We ran PW6B95-D3(BJ)//ωB97X-D3(BJ) on the gas-phase reaction MoO2Br2 + Si(OCH3)(OSiH3)3 → MoO2(OSi(OSiH3)3)Br + CH3Br (second reactant: a molecular model of a methoxy group; surface modeled: silica) (remark: not checked against measurements) and found that its molar reaction enthalpy Δ$_r$H at T = 298 K is -30.5 kJ mol⁻¹. When the gas-phase reaction Ru(CH2CHCHCH2)(CO)3 → Ru(CH2CHCHCH2)(CO)2 + CO is calculated with rev-vdW-DF2//PBE0-D3(BJ) (remark: the same calculation in ωB97M-V missed its lab check), the enthalpy change for the reaction at 298 K is 177.0 kJ mol⁻¹. We ran ωB97M-V//PBE0-D3(BJ) on the gas-phase reaction GeH3(OtBu) → GeH3(OH) + Me2C=CH2 (remark: not checked against measurements) and found that its ΔH(298 K) of reaction is 59.9 kJ mol⁻¹, its Gibbs energy change on reaction at 298 K and 1 bar is 8 kJ mol⁻¹, its Gibbs energy change on reaction at 500 K and 1 bar is -28 kJ mol⁻¹ and its Gibbs energy change on reaction at 700 K and 1 bar is -64 kJ mol⁻¹. When the gas-phase reaction Al(MeCp)Cl2 → AlCl2 + MeCp is calculated with CCSD(T)//PBE0-D3(BJ) (remark: not checked against measurements), the enthalpy change for the reaction at 298 K is 332.2 kJ mol⁻¹. We ran optB88-vdW//PBE0-D3(BJ) on the gas-phase reaction CFCOH → CHF + CO (remark: not checked against measurements) and found that its enthalpy change for the reaction at 298 K is 69.1 kJ mol⁻¹. We ran r2SCAN-D4//ωB97X-D3(BJ) on the gas-phase reaction Ti(N(CH3)2)4 + cyclo[NHSiH2NHSiH2] → Ti(cyclo[NSiH2NHSiH2])(N(CH3)2)3 + HN(CH3)2 (second reactant: a molecular model of a silazane ring of two Si; surface modeled: silicon nitride) (remark: not checked against measurements; a structure keeps a stray imaginary mode) and found that its molar reaction enthalpy Δ$_r$H at T = 298 K is -24.3 kJ mol⁻¹. When the gas-phase reaction CrO2Et2 → CrO2HEt + C2H4 is calculated with r2SCAN-D4//PBE0-D3(BJ) (remark: not checked against measurements), the ΔH(298 K) of reaction is 135.0 kJ mol⁻¹. When the gas-phase reaction Co(Me-amd)2 + H2O → Co(OH)(Me-amd) + HMe-amd (Me-amd: N,N'-dimethylacetamidinato) is calculated with ωB97M-V//PBE0-D3(BJ) (remark: not checked against measurements; a ground state's spin is unsure), the ΔH(298 K) of reaction is 55.3 kJ mol⁻¹, the Gibbs energy change on reaction at 298 K and 1 bar is 43 kJ mol⁻¹, the Gibbs energy change on reaction at 500 K and 1 bar is 33 kJ mol⁻¹ and the Gibbs energy change on reaction at 700 K and 1 bar is 22 kJ mol⁻¹. We ran CCSD(T)//PBE0-D3(BJ) on the gas-phase reaction Rh(cod)Cp → Rh(cyclo[CH2CH2CHCHCH2CHCHCH])Cp + H (cod: 1,5-cyclooctadiene) (remark: not checked against measurements) and found that its enthalpy change for the reaction at 298 K is 374.4 kJ mol⁻¹. When the gas-phase reaction Si(NMe2)3(NEtMe) → SiH(NMe2)3 + MeN=CHMe is calculated with ωB97M(2)//PBE0-D3(BJ) (remark: not checked against measurements), the ΔH(298 K) of reaction is 146.3 kJ mol⁻¹. We ran r2SCAN+rVV10//PBE0-D3(BJ) on the gas-phase reaction WO2I2 → WOI2 + O (remark: not checked against measurements) and found that its enthalpy change for the reaction at 298 K is 696.5 kJ mol⁻¹. When the gas-phase reaction Ga(NMe2)3 + H2O → Ga(NMe2)2(OH) + HNMe2 is calculated with ωB97M-V//PBE0-D3(BJ) (remark: not checked against measurements), the ΔH(298 K) of reaction is -22.5 kJ mol⁻¹, the Gibbs energy change on reaction at 298 K and 1 bar is -35 kJ mol⁻¹, the Gibbs energy change on reaction at 500 K and 1 bar is -44 kJ mol⁻¹ and the Gibbs energy change on reaction at 700 K and 1 bar is -53 kJ mol⁻¹. When the gas-phase reaction POF3 → PF3 + O is calculated with r2SCAN-D4//PBE0-D3(BJ) (remark: not checked against measurements), the enthalpy change for the reaction at 298 K is 554.7 kJ mol⁻¹. We ran ωB97M-V//PBE0-D3(BJ) on the gas-phase reaction ScEt3 + H2O → ScEt2(OH) + C2H6 (remark: not checked against measurements) and found that its ΔH(298 K) of reaction is -197.1 kJ mol⁻¹, its Gibbs energy change on reaction at 298 K and 1 bar is -197 kJ mol⁻¹, its Gibbs energy change on reaction at 500 K and 1 bar is -198 kJ mol⁻¹ and its Gibbs energy change on reaction at 700 K and 1 bar is -199 kJ mol⁻¹. We ran ωB97M-V//PBE0-D3(BJ) on the gas-phase reaction Sb(NEtMe)3 + H2O → Sb(NEtMe)2(OH) + HNEtMe (remark: not checked against measurements) and found that its ΔH(298 K) of reaction is -27.6 kJ mol⁻¹, its Gibbs energy change on reaction at 298 K and 1 bar is -40 kJ mol⁻¹, its Gibbs energy change on reaction at 500 K and 1 bar is -49 kJ mol⁻¹ and its Gibbs energy change on reaction at 700 K and 1 bar is -59 kJ mol⁻¹. We ran RPBE//PBE0-D3(BJ) on the gas-phase reaction WOI4 → WOI3 + I (remark: not checked against measurements) and found that its enthalpy change for the reaction at 298 K is 110.9 kJ mol⁻¹. When the gas-phase reaction VEt4 + H2O → VEt3(OH) + C2H6 is calculated with r2SCAN-D4//PBE0-D3(BJ) (remark: not checked against measurements), the ΔH(298 K) of reaction is -160.6 kJ mol⁻¹. When SiHCl$_3$ + SiCl$_3$ → SiHCl$_2$ + SiCl$_4$ (abstraction, gas phase) is calculated with PBE0-D3(BJ)//ωB97X-D3(BJ), the molar reaction enthalpy Δ$_r$H at T = 298 K is 5.7 kJ mol⁻¹. When the gas-phase reaction Al(CH3)BrCl → Al(CH3)Cl + Br is calculated with CCSD(T)//PBE0-D3(BJ) (remark: not checked against measurements), the enthalpy change for the reaction at 298 K is 428.1 kJ mol⁻¹. When the gas-phase reaction InH2(SMe) → InH + MeSH is calculated with r2SCAN-D4//PBE0-D3(BJ) (remark: not checked against measurements), the ΔH(298 K) of reaction is 101.3 kJ mol⁻¹. When gas-phase ligand exchange between SiH$_2$Cl$_2$ and AlI$_3$ to form SiHCl$_2$I and AlHI$_2$ is calculated with r2SCAN-D4//ωB97X-D3(BJ) (remark: not checked against measurements), the molar reaction enthalpy Δ$_r$H at T = 298 K is 63.4 kJ mol⁻¹. We ran PBE0-D3(BJ) on the gas-phase reaction SiPh(OMe)3 + NH3 → Si(NH2)(OMe)3 + C6H6 (remark: not checked against measurements) and found that its ΔH(298 K) of reaction is -54.1 kJ mol⁻¹ and its molar reaction entropy Δ_rS_m at 298 K and 1 bar is 11 J/(mol K). We ran optB88-vdW//PBE0-D3(BJ) on the gas-phase reaction CH3CCCCH → CH2CCCCH + H and found that its enthalpy change for the reaction at 298 K is 343.2 kJ mol⁻¹. We ran PBE0-D3(BJ) on the gas-phase reaction SiBr3CH3 → SiBr2CH2 + HBr and found that its enthalpy change for the reaction at 298 K is 335.0 kJ mol⁻¹ and its ΔrS at 298 K, 1 bar is 153 J/(mol K). We ran ωB97M(2)//PBE0-D3(BJ) on the gas-phase reaction InMe2(dmp) + H2O → InMe2(OH) + NMe2Pr (dmp: 3-dimethylaminopropyl) (remark: not checked against measurements) and found that its ΔH(298 K) of reaction is 0.7 kJ mol⁻¹. When the gas-phase silylation Ru(acac)2(CO)2 + Si2H6 → Ru(SiH3)(acac)(CO)2 + SiH3OC(CH3)(CHC(CH3)(O)) (acac: acetylacetonate) is calculated with r2SCAN-D4//ωB97X-D3(BJ) (remark: not checked against measurements), the molar reaction enthalpy Δ$_r$H at T = 298 K is -16.8 kJ mol⁻¹. We ran optB88-vdW//PBE0-D3(BJ) on the gas-phase reaction MoO2Br → MoO2 + Br (remark: not checked against measurements) and found that its enthalpy change for the reaction at 298 K is 386.8 kJ mol⁻¹. We ran CCSD(T)//PBE0-D3(BJ) on the gas-phase reaction SiCl3OH → SiCl2OH + Cl (remark: not checked against measurements) and found that its enthalpy change for the reaction at 298 K is 464.6 kJ mol⁻¹. When the gas-phase reaction Ti(CH3)2Cp2 → Ti(CH3)2Cp + Cp is calculated with CCSD(T)//PBE0-D3(BJ) (remark: not checked against measurements), the enthalpy change for the reaction at 298 K is 348.4 kJ mol⁻¹. When the vapor-phase conversion of Rh(CH$_2$CHCH$_2$)$_3$ to Rh((CH$_3$)$_3$CNH)(CH$_2$CHCH$_2$)$_2$ by protonolysis with (CH$_3$)$_3$CNH$_2$ (byproduct CH$_3$CHCH$_2$) is calculated with PBE0-D3(BJ)//ωB97X-D3(BJ) (remark: the same calculation in ωB97M-V missed its lab check on transition metals' reaction enthalpies), the molar reaction enthalpy Δ$_r$H at T = 298 K is 81.7 kJ mol⁻¹. We ran r2SCAN-D4//PBE0-D3(BJ) on the gas-phase reaction TiCp(OMe)3 + H2O → TiCp(OH)(OMe)2 + MeOH (remark: not checked against measurements) and found that its ΔH(298 K) of reaction is 12.6 kJ mol⁻¹. We ran ωB97M-V//PBE0-D3(BJ) on the gas-phase reaction AsH2(NEt2) → AsH3 + EtN=CHMe (remark: not checked against measurements) and found that its ΔH(298 K) of reaction is 37.1 kJ mol⁻¹, its Gibbs energy change on reaction at 298 K and 1 bar is -12 kJ mol⁻¹, its Gibbs energy change on reaction at 500 K and 1 bar is -46 kJ mol⁻¹ and its Gibbs energy change on reaction at 700 K and 1 bar is -80 kJ mol⁻¹.